First-principles data

ordered W0.5Mo0.5Te2 (P-6m2)
functional: rev-vdW-DF2
calculated density: 8.600 g cm⁻³
mean nearest-neighbour (NN) spacing: 2.734 angstrom
a: 3.535 angstrom
cell length c: 14.10 angstrom
average distance from the W site to its 6 nearest neighbors: 2.737 angstrom

ordered Ta0.5Nb0.5I4 (P422)
functional: PBEsol
calculated density: 4.871 g cm⁻³
a: 8.244 angstrom
cell length c: 6.466 angstrom
average distance from the I site to its 5 nearest neighbors: 3.280 angstrom

Cu2FBr (Pmmn)
functional: PBE
calculated density: 5.989 g cm⁻³
mean nearest-neighbour (NN) spacing: 2.332 angstrom
a: 3.664 angstrom
b-axis lattice constant: 5.060 angstrom
cell length c: 6.761 angstrom
average distance from the Cu site to its 7 nearest neighbors: 2.546 angstrom

Si (Ia-3)
functional: PBE
calculated density: 2.519 g cm⁻³
mean nearest-neighbour (NN) spacing: 2.343 angstrom
a: 6.666 angstrom
shortest interatomic distance involving Si: 2.343 angstrom
experiment: density = 2.559 g/cm³ (Si-III (gamma), cubic, metastable, after pressure release), a = 6.636 Å (Si-III (BC8), metastable, recovered to ambient pressure)

barium aluminum niobate (P4/mmm)
functional: PBE
calculated density: 6.160 g cm⁻³
mean nearest-neighbour (NN) spacing: 2.151 angstrom
a: 4.042 angstrom
cell length c: 8.093 angstrom
average distance from the Ba site to its 12 nearest neighbors: 2.864 angstrom

Li2GaAlTe4 (I-4)
functional: PBE
calculated density: 4.194 g cm⁻³
mean nearest-neighbour (NN) spacing: 2.682 angstrom
a: 6.415 angstrom
cell length c: 11.95 angstrom
average distance from the Li site to its 4 nearest neighbors: 2.779 angstrom

Au3Li2F6 (C2/m)
functional: PBE
calculated density: 7.341 g cm⁻³
mean nearest-neighbour (NN) spacing: 1.941 angstrom
a: 6.137 angstrom
b-axis lattice constant: 5.686 angstrom
cell length c: 9.423 angstrom
interaxial angle β in the conventional cell: 98.51 degrees

scandium orthoaluminate (R32), R3-ordered, unlike-pair fraction 29%
functional: PBEsol
calculated density: 3.955 g cm⁻³
mean nearest-neighbour (NN) spacing: 1.936 angstrom
a: 5.046 angstrom
cell length c: 27.40 angstrom
experiment: ScAlO3 (perovskite, Pnma): density = 4.28 g/cm³